With DFT (PBE), we obtain for Hf1 S4 W1 [P-6m2, hexagonal] (-1.6% biaxial strain in the (0001) plane) a computed band gap of 0.00 eV.
Calculations on As1 Ga6 P2 Sb3 [Pm, monoclinic] with DFT (PBEsol) yield an elastic Debye temperature of 298.5 K.
Calculations on C1 Ge4 Si4 Zr1 [Imm2, orthorhombic] with DFT (PBE) yield a computed band gap of 0.00 eV.
With r2SCAN+D3(BJ), we obtain for NaCl-type gadolinium phosphide a formation energy of -1.81 eV/atom.
With vdW-DF-cx, we obtain for Ge2 Ni1 Pt3 Si2 [Pm, monoclinic] a formation energy of -0.53 eV/atom.
Calculations on a two-dimensional structure of Hf1 S4 Zr1 with DFT (PBE) yield an electron affinity of 5.40 eV.
Calculations on N1 S1 Ta1 [P2_1/c, monoclinic] with r2SCAN meta-GGA yield a formation energy of -1.04 eV/atom.
With vdW-DF-cx, we obtain for Mo1 O5 W1 [Amm2, orthorhombic] (remark: doubtful: it includes the strain energy of another functional's geometry) a formation energy of -2.07 eV/atom.